r²SCAN gives RhZn in Pm3̄m a mean atomic volume of 13 Å³ per atom.
r²SCAN predicts that Mn₂In₂Ge in P3̄m1 has an enthalpy of formation of 0.0 eV per atom.